Q: What does r²SCAN give for an In atom (neighbours O at 2.05, 2.13, 2.16, 2.19 and 2.22 Å; nearest metal Zn at 3.05 Å; 3.3 Å from the defect) at interstitial H (charge 0; as H on metal; nearest metals Zn at 1.7 Å, In at 2.2 Å, Zn at 2.3 Å, Zn at 2.7 Å and In at 3.2 Å) in amorphous In-Zn oxide (In:Zn = 1:2) (remark: a learned potential made the glass; the structure isn't a minimum in HSE06; this method's Ga and In couplings were 30 to 70% too small in two measured radicals; the isotropic part lacks core polarization; this form is never the stable one in HSE06)?
A: The ¹¹⁵In isotropic hyperfine coupling constant is -30.8 MHz, the weakest principal hyperfine coupling to the indium-115 nucleus is -29.6 MHz, the principal hyperfine parameter A_ii of ¹¹⁵In (second largest in magnitude) is -30.9 MHz and the A_max(¹¹⁵In) (hyperfine principal value of largest magnitude) is -32.1 MHz.

Task: estimate the r2SCAN ΔSCF on r2SCAN+rVV10 geometries result for a Cl atom (bonded to Al, and to Hf of the surface; one of 2 alike) of intact adsorbed AlCl3 on monoclinic HfO2(-111) hydroxylated to 2.3 bridged and 2.3 terminal OH groups/nm² (surface concentration Γ = 0.76 nm⁻²) (remark: its lab check passed, but had no case like this).
Answer: BE(Cl 2p3/2) relative to E_vac of the surface prior to adsorption (single-line experimental calibration) 203.82 eV

Q: What does r2SCAN+rVV10 give for a freestanding (011)-oriented antipolar Pbca ZrO2 thin film with a thickness of 8 cation layers (Miller indices referred to a 10.1 × 5.3 × 5.1 Å cell, 6 H2O adsorbed per 74 Å² surface cell on each side) (remark: the same calculation in HSE06 missed its lab check; sensitive to the arrangement of H; the k-mesh can miss a band edge)?
A: The ionization energy from the bulk VBM averaged over both surfaces is 6.00 eV.

Q: What does B2GP-PLYP-D3(BJ)//ωB97X-D3(BJ) give for the gas-phase dissociative ionization e⁻ + Hf(MeCp)2Me(OMe) → Hf(MeCp)2Me⁺ + OCH3 + 2 e⁻ (remark: not checked against measurements)?
A: The reaction threshold energy from thermochemistry at 0 K is 10.14 eV.

Task: estimate the r²SCAN result for an H atom (of a hydroxyl; nearest O at 0.992 and 1.68 Å; its O has Zn at 2.04 Å (which has 4 O), In at 2.10 Å (4 O)) at interstitial H (charge -1; as a hydroxyl; nearest metals Zn at 2.6 Å, Ga at 2.7 Å, In at 2.7 Å, Zn at 2.8 Å and Ga at 2.8 Å) in InGaZnO4 with an amorphous structure (remark: such values missed their lab check, which had only other elements; a learned potential made the glass; metals trap two of the electrons, and in HSE06 such forms are almost never as stable as charge +1).
Answer: ²H QCC (C_Q) 0.209 MHz and electric field gradient asymmetry parameter 0.06

Task: estimate the r2SCAN-D4//ωB97X-D3(BJ) result for gaseous Si(OSiH3)⁻ (triplet, anion of: (siloxo)silicon) (remark: the singlet is spin-contaminated, so the true gap is probably about twice this).
Answer: singlet–triplet splitting ΔE_ST (singlet minus triplet, no ZPE) 0.18 eV

Q: What does r2SCAN+rVV10 give for ZB Al0.75Sc0.25N containing 4.17% indium (cation basis) (stress-free, Al34Sc12In2N48 SQS supercell, one configuration) (remark: not checked against measurements)?
A: The energy difference from the wurtzite phase, E − E_wurtzite is 97.4 meV per formula unit.

Task: estimate the GGA-PBEsol result for randomly distributed O interstitials in niobium disilicide in #180 (N_defects/N_sites = 12.2/100).
Answer: typical spacing from one oxygen atom to the closest other oxygen atom 3.30 angstrom, typical interatomic distance from oxygen to the closest niobium atom 2.11 angstrom, typical interatomic distance from oxygen to the closest silicon atom 1.70 angstrom, typical spacing from one niobium atom to the closest other niobium atom 3.21 angstrom, typical interatomic distance from niobium to the closest silicon atom 2.59 angstrom and typical spacing from one silicon atom to the closest other silicon atom 2.51 angstrom

Task: estimate the r2SCAN-D4/SMD//B3LYP-D4 result for the aqueous oxidation of the Si-H bond of Si(SiH3)(NH2)(OH)-H (a cluster model of silicon with nitrogen) by HO2⁻ (3 additional explicit water molecules, 1 M etchant, stepwise oxidation) (remark: this method missed its lab check; the change with temperature is unreliable; probably overstates the barrier, as another protonated group would leave first).
Answer: log10 of the pseudo-first-order Eyring rate constant per bond in s⁻¹ at 80 °C and 1 mol/L etchant 7.9

Task: estimate the r²SCAN result for an N vacancy near the interface of Si3N4 on the polar faces of Al0.25Ga0.75N (5.9 Å into the Al0.25Ga0.75N from interface 2, the N face, (000-1), of Al0.25Ga0.75N against Si3N4, total charge +2, reaction: H in the N vacancy → the vacancy + H on a nearby anion) (remark: one path at one site in one model; only H's modes are counted; not checked against measurements).
Answer: zero-point energy correction to the forward activation energy, with hydrogen 0.007 eV, ZPE correction to E_a,fwd with D in place of H 0.005 eV, zero-point energy correction to the reverse barrier for hydrogen -0.158 eV, ΔE_ZPE,rev (D) -0.112 eV, ΔE_ZPE (reaction, H) 0.165 eV and ZPE(final state) − ZPE(initial state), D isotope 0.117 eV

Q: What does r2SCAN+rVV10 give for one tin atom on free-standing monolayer 1H-WSe2 with a vacancy of one tungsten and three of its selenium neighbours (cut from the upper face) (at the saddle point for penetration through the sheet)?
A: The Δz from the sheet mid-plane (positive upward) is -1.23 angstrom, the atoms-in-molecules (AIM) charge on Sn is 0.60 e, the atomic moment of tin by Hirshfeld analysis is 0.00 Bohr magnetons, the total magnetisation is 0 Bohr magnetons, the shortest tin–selenium distance is 2.57 angstrom and the shortest tin–tungsten distance is 2.64 angstrom.

Q: What does GGA-PBEsol give for an Ir_4 cluster adsorbed on the α-cristobalite SiO2(101) surface at a coverage of 4.9 single silanols/nm² (unreacted with the surface) (remark: the same calculation in r2SCAN+rVV10 missed its lab check; may include a change of the surface itself; rests on an intact structure that is metastable against reacting with the surface; the flat form isn't level)?
A: The energy of the heaped or upright form less the flat-lying form is -0.28 eV.

Task: estimate the transition-state theory on optB88-vdW//r2SCAN+rVV10 result for RuO4 adsorbed on a full inhibitor layer of thiophene (bound by thiophene → C4H3S* + ½ H2; 3.9 per nm²), less one molecule per cell, on clean (100)-oriented TiN surface (10 Pa gas pressure, 1.78 nm² cell) (remark: not checked against measurements; its electronic state is in doubt; with estimated vibrations).
Answer: log10 of the equilibrium fractional coverage of the molecular (non-dissociated) precursor state at 250 °C, ignoring its reactions 0.0

Task: estimate the ωB97M-V//ωB97X-D3(BJ) result for the gas-phase dissociative ionization e⁻ + SiH2(NCMe) → SiH(NCMe)⁺ + H + 2 e⁻ (NCMe: acetonitrile) (remark: not checked against measurements).
Answer: reaction threshold energy from thermochemistry at 0 K 9.21 eV

Q: What does LAK on r2SCAN geometries give for an O atom (bonded to 4 Zn at 1.91 to 1.99 Å) in amorphous In-Zn-O with In:Zn = 1:5 (defect-free, melt-quenched sample 1) (remark: such values missed their lab check; a learned potential made the glass; the sign means little, as η is near 1)?
A: The C_Q (e²qQ/h) of ¹⁷O is 1.32 MHz.

Task: estimate the r2SCAN-D4//ωB97X-D3(BJ) result for the vapor-phase elimination of atomic Br from SbClBr2 to give SbClBr (remark: not checked against measurements).
Answer: BDE(0 K) 2.82 eV

Q: What does ωB97M-V without VV10//ωB97X-D3(BJ) give for gaseous SnCl4(NH3) (name: amminetetrachlorotin) (remark: not checked against measurements)?
A: The orientationally averaged static electronic polarizability is 15.7 Å^3.

Task: estimate the RPBE//rev-vdW-DF2 result for platinum dialuminide(310) surface in #225 (remark: not checked against measurements).
Answer: surface energy 1.50 J m⁻²

Q: What does HSE give for substitutional copper on the hafnium site in hafnium zirconate in #7 (alloy with ordered site occupancies, energetically preferred defect structure taken separately for each charge) (remark: the supercell may bias an open shell's anisotropy; not checked against measurements)?
A: The dE_f/dε_∥ ((001) biaxial strain, tension positive, charge state -1, E_F = E_VBM) is 40 meV/% and the dE_f/dε (uniaxial stress ∥ [100], tensile ε > 0, q = -1, E_F = E_VBM) is 20 meV/%.

Q: What does r2SCAN+rVV10 give for one CH4 molecule in OSG network (SiCOH) of composition Si30C10O55H30 with a third as many CH3 groups as silicon atoms (static geometry at the minimum-energy site of one simulation cell, centre 2.52 Å from the closest atom of the guest-free glass, closest contact H···H = 2.38 Å) (remark: the glass is a bond-switching model)?
A: The rigid-host harmonic frequency ω of guest mode 7 (in descending order of frequency) is 1320 1/cm, the rigid-host harmonic frequency ω of guest mode 8 (in descending order of frequency) is 1310 1/cm, the rigid-host harmonic frequency ω of guest mode 9 (in descending order of frequency) is 1310 1/cm, the rigid-host harmonic frequency ω of guest mode 10 (in descending order of frequency) is 200 1/cm, the rigid-host harmonic frequency ω of guest mode 11 (in descending order of frequency) is 170 1/cm and the rigid-host harmonic frequency ω of guest mode 12 (in descending order of frequency) is 130 1/cm.

Task: estimate the GGA-PBEsol result for polar o-ZrO2 with 6.25% of the cations replaced by Sn (zero external stress, single Zr30Sn2O64 SQS cell, concerted ferroelectric switching via tetragonal geometry) (remark: not checked against measurements).
Answer: ferroelectric switching energy barrier 37.9 meV per formula unit, energy offset of the reversed-polarization state from the starting state, without dopant migration 0.8 meV per formula unit and spontaneous polarization P_s (half the switched charge along c) 52.5 μC/cm²

Q: What does LC-ωPBE-D3(BJ)/SMD//B3LYP-D4 give for the aqueous cleavage of the Si-O bond of Si((CH2)3NH2)(OH)2-OSiH3 (a cluster model of a low-k film or a silane's monolayer) by HF with H3O⁺ (microsolvated by 3 additional H2O, c(preassociated etchant) = 1 mol/L, competing associative path, not the lowest path found) (remark: this method missed its lab check)?
A: The Gibbs energy of activation at 25 °C taken as the largest increase from the reactants or any preceding minimum is 55.2 kJ/mol.

Q: What does ωB97X-D3(BJ) give for the transition state for gas-phase ligand exchange between SiH(CH3)3 and Al(CH3)3 to give Si(CH3)4 and AlH(CH3)2 (reaction path with spin multiplicity 1)?
A: The imag. freq. (abs. value) is 248 1/cm, the length of the additional Si-Al bond between the two reactants is 2.68 angstrom, the Si-Al MBO (additional reactant–reactant bond) is 0.27 and the net charge of the first reactant fragment from Hirshfeld population analysis is 0.05 e.

Q: What does r²SCAN give for a complex of a silicon antisite on the nitrogen site and substitutional hafnium on the silicon site in beta-trisilicon tetranitride (charge +4, Cs symmetry, local vibrational mode: the 3rd highest of 4 found about its light atoms, mostly of atoms other than the defect's Si, in a phonon gap) (remark: further local modes may be missing; may lie within the host's longitudinal optical band)?
A: The mode kinetic energy fraction on N at 1.75 Å from the defect Si atom (higher value of 2 such neighbors) is 0.26, the mode kinetic energy fraction on N at 1.75 Å from the defect Si atom (lower value of 2 such neighbors) is 0.22, the modal KE fraction (nearby N, higher value of 2) is 0.11 and the fractional contribution of a nearby nitrogen atom to the kinetic energy of the mode (lesser of 2 such contributions) is 0.11.

Q: What does RPBE on rescaled r2SCAN geometries give for an isolated 1.12 nm thick (110) slab of molybdenum in #229 (5 atomic planes, ordered array of 7.1 H adatoms per nm² on the upper surface)?
A: The DOS at E_F per conductor atom is 0.852 states/(eV atom).

Task: estimate the r²SCAN result for a Ga atom (neighbours O at 1.81, 1.82, 1.85 and 1.91 Å; nearest metal Zn at 2.97 Å; 4.33 Å from the defect) at an O vacancy (charge +1; the missing O was bonded to 3 Ga; nearest metals Ga at 1.6 Å, Ga at 1.9 Å, Ga at 2.7 Å, Zn at 3.2 Å and Zn at 3.2 Å) in amorphous Ga-Zn-O with Ga:Zn = 1:1 (remark: not checked against measurements; a learned potential made the glass; this method's Ga and In couplings were 30 to 70% too small in two measured radicals; the isotropic part lacks core polarization; this form is never the stable one in HSE06).
Answer: A_iso(⁶⁹Ga) 25.7 MHz, smallest-magnitude ⁶⁹Ga A-tensor principal value 23.0 MHz, intermediate-magnitude principal component of the gallium-69 hyperfine interaction 24.0 MHz and largest-magnitude principal component of the gallium-69 hyperfine interaction 30.1 MHz

Task: estimate the RPBE on r2SCAN+rVV10 geometries result for a short-circuited CoSi2(001)/Hf0.5Zr0.5O2(001)/CoSi2(001) capacitor with a ferroelectric Pca2_1 film and Si-terminated electrodes (single-domain ordered alloy with 8 cation layers, abrupt contacts to fluorite-type CoSi2 strained to the film's lattice, zero of polarization at cubic fluorite) (remark: not checked against measurements; the electrode is strained by up to 5.1%).
Answer: E_⊥ in the film (normal to the film plane, negative if opposing P) -0.5 MV/cm

Q: What does r2SCAN-D4//ωB97X-D3(BJ) give for the gas-phase dissociative electron attachment e⁻ + Co(MeCp)(CO)2 → Co(CO)2⁻ + MeCp (remark: not checked against measurements; the double hybrid and the other functionals disagree; a ground state's spin is unsure)?
A: The reaction threshold energy from thermochemistry at 0 K is 2.71 eV.

Task: estimate the rev-vdW-DF2 with HSE06 band edges result for a carbon interstitial defect in ferroelectric lithium metatantalate (Δμ_i = 0 for all elements, relative to the elemental phases) (remark: a lower state may be missing; not checked against measurements).
Answer: energy of defect formation with the Fermi level at the gap centre 1.46 eV and stable charge state q at midgap E_F 4 e

Task: estimate the RPBE on r2SCAN+rVV10 geometries result for one magnesium atom on free-standing graphene with a single carbon vacancy whose 3 rim atoms are replaced by nitrogen (remark: the same calculation in r2SCAN+rVV10 missed its lab check).
Answer: depth of the deepest binding site below the free-atom energy (positive if bound) 2.88 eV, ΔE_TS for atom permeation, referenced to the gas-phase atom -0.73 eV, energy relative to an adatom on the pristine sheet at its deepest site -2.93 eV and energy relative to an adatom on the pristine sheet at the transition state for passing through -0.78 eV

Task: estimate the RPBE//rev-vdW-DF2 result for the CHNH/Ru(10-15) adsorption system (remark: the same calculation in rev-vdW-DF2 missed its lab check).
Answer: formation energy relative to CH4(g), NH3(g) and H2(g) 1.28 eV

Q: What does LDA give for Y–Ge co-doped polar o-phase ZrO2 (Pca2_1) with Y on 12.5% and Ge on 6.25% of cation sites, compensated by vacancies on 3.12% of O sites (stress-free, one Zr26Y4Ge2O62 SQS, monodomain, 1 = long axis, 3 = polarization direction with fluorite as the nonpolar reference) (remark: not checked against measurements; the polar phase is strongly distorted)?
A: The piezoelectric coefficient d31 is 9.2 pm/V, the piezoelectric coefficient d32 is -3.4 pm/V, the piezoelectric coefficient d15 is 3.3 pm/V and the piezoelectric coefficient d24 is 14.3 pm/V.